DFT results

| Crystal | Case | Method | Remark | Result |
|---|---|---|---|---|
| gaseous WO(OH) | name: hydroxooxotungsten | B2GP-PLYP-D3(BJ)//ωB97X-D3(BJ) | not checked against measurements | VIE 8.66 eV; adiabatic IP 7.95 eV; EA_v 1.35 eV |
| gaseous HfMeCl2 | name: dichloro(methyl)hafnium | ωB97M-V//ωB97X-D3(BJ) | not checked against measurements | VIE 7.64 eV; adiabatic IP 7.26 eV; EA_v 0.99 eV; AEA 1.03 eV; VDE (anion) 1.12 eV |
| gaseous Ni(CO)2(NMe3) | name: dicarbonyl(trimethylamine)nickel | B2GP-PLYP-D3(BJ)//ωB97X-D3(BJ) | not checked against measurements; the double hybrid and the other functionals disagree | VIE 8.54 eV; adiabatic IP 8.08 eV |
| gaseous AlMe3(NHMe2) | name: (dimethylamine)trimethylaluminium | ωB97M-V//ωB97X-D3(BJ) | not checked against measurements | VIE 8.88 eV; adiabatic IP 7.87 eV |
| gaseous SnF3(OH) | name: trifluoro(hydroxo)tin | ωB97M-V//ωB97X-D3(BJ) | not checked against measurements | VIE 13.16 eV; adiabatic IP 12.08 eV; EA_v 1.05 eV; AEA 2.10 eV; VDE (anion) 3.74 eV |
| gaseous SnCl3(OH) | name: trichloro(hydroxo)tin | B2GP-PLYP-D3(BJ)//ωB97X-D3(BJ) | not checked against measurements | VIE 11.97 eV; adiabatic IP 11.19 eV; EA_v 1.03 eV; AEA 2.25 eV; VDE (anion) 3.65 eV |
| gaseous Hf(NMe2)3 | name: tris(dimethylamido)hafnium | ωB97M-V//ωB97X-D3(BJ) | not checked against measurements | VIE 5.41 eV; adiabatic IP 5.23 eV |
| gaseous ZnCl2(thf) | name: dichloro(tetrahydrofuran)zinc | r²SCAN-D4//ωB97X-D3(BJ) | not checked against measurements | VIE 9.82 eV; adiabatic IP 9.55 eV; AEA 0.68 eV; VDE (anion) 2.12 eV |
| gaseous Sc(SiMe3)Cl2 | name: dichloro(trimethylsilyl)scandium | r²SCAN-D4//ωB97X-D3(BJ) | not checked against measurements | VIE 7.83 eV; adiabatic ionization potential with rearrangement of the cation 6.90 eV; EA_v 1.39 eV; AEA 1.69 eV; VDE (anion) 1.91 eV |
| gaseous n-C4F9 | name: nonafluorobutyl radical | ωB97M-V//ωB97X-D3(BJ) | not checked against measurements | VIE 10.13 eV; EA_v 1.09 eV; VDE (anion) 3.13 eV |
| gaseous LaF2 | name: lanthanum difluoride | PBE0-D3(BJ)//ωB97X-D3(BJ) | - | VIE 5.87 eV; adiabatic IP 5.68 eV |
| gaseous SiMe3(NEtMe) | name: (ethylmethylamino)trimethylsilane | r²SCAN-D4//ωB97X-D3(BJ) | not checked against measurements | VIE 7.56 eV; adiabatic IP 7.16 eV |
| gaseous ZnEt(OSiH3) | name: ethyl(siloxo)zinc | B2GP-PLYP-D3(BJ)//ωB97X-D3(BJ) | not checked against measurements | VIE 10.20 eV; adiabatic IP 9.45 eV; AEA 0.08 eV; VDE (anion) 1.10 eV |
| gaseous CFBr2I | name: dibromofluoroiodomethane | PBE0-D3(BJ)//ωB97X-D3(BJ) | - | VIE 9.57 eV; adiabatic IP 9.49 eV |
| gaseous AlMe(acac) | name: (acetylacetonato)(methyl)aluminium | PBE0-D3(BJ)//ωB97X-D3(BJ) | not checked against measurements | VIE 6.13 eV; adiabatic IP 4.95 eV; EA_v 0.44 eV |
| gaseous Rh(CO) | name: carbonylrhodium | CCSD(T)//ωB97X-D3(BJ) | not checked against measurements | VIE 7.97 eV; adiabatic IP 7.86 eV; EA_v 1.23 eV; AEA 1.46 eV; VDE (anion) 1.64 eV |